Simulation summary

- alpha-aluminum oxide, Ge–vacancy defect pair (GeAl–VO), charge 0, spin 1/2, about C1 symmetry, nucleus: Al with 5 O at 1.82 to 1.98 Å, 3.18 Å from the atom with the most spin: DFT-HSE06 (remark: the isotropic part lacks core polarization) ²⁷Al isotropic hyperfine coupling constant 105 MHz, ²⁷Al anisotropic hyperfine constant b (A∥ = a + 2b) 8.48 MHz
- gaseous IrBr3: PBE0-D3(BJ) (remark: a ground state's spin is unsure) Ir-Br bond length (central atom to ligand) 2.311 Å, intrinsic atomic orbital (IAO) charge of the central Ir atom 0.62 e, atoms-in-molecules (AIM) charge of the central Ir atom 0.69 e
- L12 PdCu3: DFT-HSE06 (remark: not checked against measurements) ρ₀ × λ, isotropic constant electron mean free path 8.77 ×10⁻¹⁶ Ω m²
- α-cristobalite SiO2(101) with 4.9 single silanols per nm², O atom (in C4H13N2OZr; bonded to H and Zr; accepting an H bond from O) of the adsorbed product of the step O-Zr(NMe2)3* + H2O → O-Zr(NMe2)2(OH)* + HNMe2 (earlier: Zr(NMe2)4 binds at O-H and loses NMe2 as HNMe2), coverage 0.61 per nm²: HSE06 ΔSCF on r2SCAN+rVV10 geometries (remark: its lab check passed, but had no case like this; the product may have lower forms) BE(O 1s) relative to E_vac of the surface prior to adsorption (single-line experimental calibration) 537.37 eV, O 1s binding energy shift relative to the substrate peak -0.59 eV